| Compound | Case | Theory | Remark | Result |
|---|---|---|---|---|
| gas-phase dissociative ionization e⁻ + PhNHMe → Ph + NHMe⁺ (rearranged) + 2 e⁻ | parent molecule: N-methylaniline | CCSD(T)//ωB97X-D3(BJ) | - | thermodynamic threshold energy at 0 K 10.22 eV |
| amorphous InGaZnO4 | In atom (with a share of the trapped electrons; neighbours O at 2.13, 2.18, 2.22 and 2.23 Å; nearest metal Ga at 2.63 Å; 2.56 Å from the defect) at interstitial H (charge -1; as a hydroxyl; nearest metals Zn at 2.3 Å, Ga at 2.3 Å, In at 2.6 Å, Ga at 2.7 Å and Ga at 3.2 Å) | r2SCAN ΔSCF | not checked against measurements; a learned potential made the glass; it may ionize in a larger cell; metals trap two of the electrons, and in HSE06 such forms are almost never as stable as charge +1; includes a lasting rearrangement of the glass; without the cell's charged background, about 0.2 eV higher per unit of positive charge | In 3d XPS binding energy shift vs. the mean over In atoms in the defect-free film -0.48 eV |
| the reaction Ru(CH2C(CH)CH2)* → Ru* + CH2C(CH)CH2* on Ru(10-11) | - | rev-vdW-DF2 | the saddle is mainly another motion than the bond's breaking | ruthenium-carbon distance in the activated complex (bond being broken) 2.40 Å; transition-state imaginary-mode wavenumber with immobile slab atoms, sign dropped 106 cm⁻¹; net Bader charge on the adsorbate in the activated complex -0.64 e; zero-point vibrational energy correction to the forward reaction barrier -0.04 eV |
| fluorinated (010)-oriented beta-phase Ga<sub>2</sub>O<sub>3</sub>, fluorine areal density 11.6×10¹⁴ cm⁻² | ligand transfer F* + Al(CH3)3 → CH3* + AlF(CH3)2, which hands CH3 to a top Ga atom (originally bonded to 3 F and 2 O; already with 2 CH3 in place of as many F; already 2.8 Å from its original site), 1.37 nm² cell | HSE06-D3(BJ)//r2SCAN+rVV10 | r2SCAN+rVV10 missed its lab check on barriers; a barrierless path may exist; a higher saddle may lie on the way; a lower path may exist; a surface atom is also pulled from its site; the surface is metastable, as it has a lower form | forward activation barrier starting from the adsorbed reactant 0.97 eV; saddle-point energy relative to the separated reactants -0.42 eV; E<sub>a</sub>,rev (from the adsorbed products) 0.91 eV |